DFT results

Formula, Symmetry, System, Theory, Calculated band gap [eV]
Si2SnGe, P-4m2, 1 + 1 superlattice, DFT-HSE06, 0.79
orthorhombic NiGe2, "Pnnm, #58", -, HISS, 0.00
cubic Rh2AlGa, "Fm-3m, #225", 1:1 superlattice, HSEsol, 0.00
trigonal Na2TiAlTe4, "P-3m1, #164", 1:1 superlattice, WC, 0.00
monoclinic Ti2TaNbBi2, "P21/m, #11", 2:2 superlattice, MS-PBEl, 0.00
rhombohedral Sc3C, "R-3m, #166", -, AM05, 0.00
KNaNb2O6, P4mm, 2 + 2 superlattice, r2SCAN+rVV10, 1.95
tetragonal TaMo4, "I4/m, #87", -, DFT-r2SCAN, 0.00
MgTiIrZn, F-43m, -, DFT-r2SCAN, 0.00
Y2Si3Ge3, C2/m, 2 + 2 superlattice, r2SCAN+SOC, 0.00
trigonal Ir2In3, "P-3m1, #164", -, LAK, 0.00
tetragonal TaIr, "P4/mmm, #123", -, SOGGA, 0.00